DFT results

zinc beryllium telluride (ZnBe3Te4) (space group I-42m, #121) by r²SCAN+rVV10 -> static relative permittivity εr screening a point charge 8.8
Sr7Pb3N2 (space group Cmmm), (100) surface by r2SCAN -> γ_surf 0.57 J/m2
ilmenite NiTiO3 (space group R-3, #148), neutral oxygen vacancy (V_{O}) by r2SCAN -> M_tot(with vacancy) − M_tot(pristine) 0.00 μB
AgGa3(NO2)4(NO3)16 (space group P1), (101) surface by r²SCAN+rVV10 (remark: perhaps lowered by a distortion) -> γ_surf 0.24 J/m2